DFT results

Q: What does r²SCAN+rVV10 give for GdAgMg8Hg22Te32 (P-42m)?
A: The bulk modulus is 41 GPa.

Task: estimate the r²SCAN+U+rVV10 result for orthorhombic V2MgO5 (Cmcm).
Answer: bulk modulus 114 GPa